First-principles data

Formula; Symmetry; Functional; Smallest first-neighbour distance of cadmium [angstrom]; Maximum distance from Cd to its first-shell neighbors [angstrom]
As4Ba3Cd2; C2/m; DFT-PBE; 2.779; 2.865
Cd3Se2Te2Zn; Cm; DFT-r2SCAN; 2.663; 2.826
Cd3S3SeZn; Pm; DFT-r2SCAN; 2.533; 2.665